Simulation summary

crystal	system	method	remark	²⁷Al isotropic hyperfine coupling constant [MHz]	²⁷Al dipolar hyperfine coupling b (A_∥ = a_iso + 2b) [MHz]
theta-aluminium oxide	pair made of fluorine on the oxygen site and magnesium on the aluminum site (FO–MgAl), charge +1, spin 1/2, on the O site with 3 Al at a mean 1.83 Å and the Al site with 6 O at a mean 1.93 Å, about C1 symmetry, nucleus: Al with 6 O at 1.87 to 1.98 Å, 1.98 Å from the atom with the most spin	DD-PBE0 on HSE06 geometries	HSE06, which gave the structure, may spread the hole too far; the isotropic part lacks core polarization	-15.1	1.11
aluminium nitride	pair made of carbon on the nitrogen site and zirconium on the aluminum site (CN–ZrAl), charge -1, spin 1/2, about Cs symmetry, nucleus: Al with 4 N at 1.86 to 1.91 Å, 3.01 Å from the atom with the most spin	DD-PBE0 on HSE06 geometries	the isotropic part lacks core polarization	28.3	-0.41